Calculated properties

Crystal	Case	Functional	Vacuum work function [eV]
TaSe2	sheet	r2SCAN+rVV10	4.8